Compound & Symmetry & Method & Remark & Result \\
\hline
AgGe2P3 & Imm2 & MS2 & doubtful: it includes the strain energy of another functional's geometry & formation energy 0.0 eV per atom \\
Al$_{2}$Lu$_{3}$Y$_{3}$N & Fmm2 & PBEsol & - & density of states within about 0.2 eV of the Fermi level 0.726 states/eV per atom; shear modulus (Hill average) 48.40 GPa; Young's modulus (Hill average) 118.1 GPa; Poisson's ratio (Hill average) 0.220; longitudinal speed of sound in a polycrystal 4.388 km/s; transverse speed of sound in a polycrystal 2.630 km/s \\